Task: estimate the HSE result for the (101̄0) surface plane of CaPtGe in P6̄2m (12.1 Å slab) (remark: doubtful: it includes the strain energy of another functional's geometry).
Answer: specific surface energy 0.98 J m-2

Q: What does HSE give for the (110) surface plane of ScZrRuIr in F4̄3m (6.8 Å slab) (remark: doubtful: it includes the strain energy of another functional's geometry)?
A: The specific surface energy is 2.38 J m-2.

Q: What does HISS give for the (001) surface plane of NbAu₂ in I4/mmm (18.1 Å slab) (remark: doubtful: it includes the strain energy of another functional's geometry)?
A: The specific surface energy is 1.18 J m-2.

Q: What does r²SCAN give for the (11-20) surface of KCuTe in P63/mmc (4.4 Å film)?
A: The specific surface energy is 0.35 J m-2.

Q: What does HSE give for the (010) surface of Fe2Hf3Si4 in C2/m (3.9 Å film) (remark: doubtful: it includes the strain energy of another functional's geometry)?
A: The specific surface energy is 1.60 J m-2.

Q: What does r²SCAN give for the (110) surface of CaPtP in Pmc21 (11.5 Å film)?
A: The specific surface energy is 1.39 J m-2.

Q: What does HSE03 give for the (001) surface of ScPtGe in Pnma (7.4 Å film) (remark: doubtful: it includes the strain energy of another functional's geometry)?
A: The specific surface energy is 1.76 J m-2.

Task: estimate the PET-MAD-S 1.6 (machine-learned potential) result for the (11-20) surface of FrScSe2 in P63/mmc (8.0 Å film).
Answer: specific surface energy 0.32 J m-2

Q: What does GGA-PBEsol give for the (110) surface of fergusonite LuNbO4 in C2/c (14.0 Å film)?
A: The specific surface energy is 1.14 J m-2.

Task: estimate the GGA-PBEsol result for the (001) surface plane of LaSbO₄ in C2/c (4.1 Å slab).
Answer: specific surface energy 0.70 J m-2

Task: estimate the r²SCAN+D3(BJ)-ATM+SOC result for the (110) surface plane of CdSe in P4₂/mnm (7.9 Å slab) (remark: doubtful: it includes the strain energy of another functional's geometry).
Answer: specific surface energy 0.40 J m-2

Q: What does r²SCAN give for the (001) surface plane of Mg₅Pt₆Al in Immm (6.2 Å slab)?
A: The specific surface energy is 1.50 J m-2.

Q: What does r²SCAN give for the (010) surface plane of ZrRuIn in Cmcm (11.8 Å slab)?
A: The specific surface energy is 0.91 J m-2.

Q: What does PET-OMat-S (machine-learned potential) give for the (110) surface plane of Hf₅Ru₄In in P4/mmm (4.5 Å slab)?
A: The specific surface energy is 1.72 J m-2.

Task: estimate the r²SCAN+rVV10+SOC result for the (112̄0) surface plane of Pb₂STe in R3m (6.4 Å slab) (remark: doubtful: it includes the strain energy of another functional's geometry).
Answer: specific surface energy 0.40 J m-2

Q: What does r²SCAN+SOC give for the (101̄0) surface plane of HfRh₃Ge₂ in P6₃/mmc (7.3 Å slab) (remark: doubtful: it includes the strain energy of another functional's geometry)?
A: The specific surface energy is 1.93 J m-2.

Task: estimate the HISS result for the (100) surface plane of Ag₅Sn in C2/m (9.5 Å slab) (remark: doubtful: it includes the strain energy of another functional's geometry).
Answer: specific surface energy 0.72 J m-2

Q: What does r²SCAN+rVV10 give for the (010) surface plane of LiC₂HO₂ in P1̄ (14.1 Å slab) (remark: doubtful: it includes the strain energy of another functional's geometry)?
A: The specific surface energy is 0.42 J m-2.

Task: estimate the r²SCAN+SOC result for the (100) surface plane of Mo₅Ag in P2/m (5.3 Å slab) (remark: doubtful: it includes the strain energy of another functional's geometry).
Answer: specific surface energy 2.66 J m-2

Task: estimate the WC result for the (0001) surface plane of Pt₇Ag₂ in P3̄1m (20.7 Å slab) (remark: doubtful: it includes the strain energy of another functional's geometry).
Answer: specific surface energy 1.54 J m-2

Q: What does HSE give for the (100) surface plane of AgGaS₂ in Pmn2₁ (3.9 Å slab)?
A: The specific surface energy is 0.18 J m-2.

Task: estimate the GAM result for the (100) surface plane of AgNbSe₃ in Cmcm (3.5 Å slab) (remark: doubtful: it includes the strain energy of another functional's geometry).
Answer: specific surface energy 0.14 J m-2

Q: What does r²SCAN+SOC give for the (110) surface plane of NbMoN in P4/nmm (8.7 Å slab) (remark: doubtful: it includes the strain energy of another functional's geometry)?
A: The specific surface energy is 2.40 J m-2.

Task: estimate the HISS+SOC result for the (110) surface plane of Mg₂RhAu in P4/mmm (13.7 Å slab) (remark: doubtful: it includes the strain energy of another functional's geometry).
Answer: specific surface energy 1.31 J m-2